Calculated properties

Crystal  Symmetry  Theory  Result
CsNaCdTe2  I-4m2, no. 119  r2SCANh  calculated smallest direct gap 2.136 eV
Cd6S5Se  C222  PET-OMat-S+D3(BJ) (machine-learned potential)  B_0 57 GPa